Calculated properties

Crystal; Symmetry; System; Method; Remark; Result; observed
α-B; R-3m; +2.4% biaxial strain in the (11-20) plane; LMBJ; doubtful; effective mass of electrons 0.65 m₀; unstrained B (β-rhombohedral, R-3m): electron mass = 4.5 m_e
Li3GaH6; C2/m; -; vdW-DF2; doubtful: it includes the strain energy of another functional's geometry; ΔH_f -0.26 eV atom⁻¹; -
ordered Ba0.5Sr0.5ZrO3; Imm2; -; DFT-r2SCAN; -; effective mass of electrons 0.66 m₀; -
VFe2Al; Fm-3m; (001) biaxial strain, ε = -1%; AM05; -; electronic density of states near the Fermi level (within about 0.2 eV) 0.118 states/eV per atom; -
Ba2Sr2SnS5; P1; -; DFT-PBEsol; -; "lattice constant a 6.099 angstrom; unit-cell edge length b 7.442 angstrom; lattice parameter c 7.485 angstrom; crystallographic density D_x 4.277 g cm⁻³; average nearest-neighbor distance ⟨d_NN⟩ 2.937 angstrom"; -
Ba2ScN4; I4/mmm; -; DFT-PBEsol; -; calculated E_gap 0.00 eV; -
Ti3RuZn2; P4/mmm; under uniaxial strain of +3% in the [001] direction; DFT-HSE06; -; electronic density of states near the Fermi level (within about 0.2 eV) 0.239 states/eV per atom; -
AgAuGa2Se8; P-1; -; DFT-r2SCAN; -; "crystallographic density D_x 6.609 g cm⁻³; average nearest-neighbor distance ⟨d_NN⟩ 2.474 angstrom; lattice constant a 6.296 angstrom; unit-cell edge length b 6.513 angstrom; lattice parameter c 7.662 angstrom; avg. 1NN shell distance (Se site) 2.790 angstrom"; -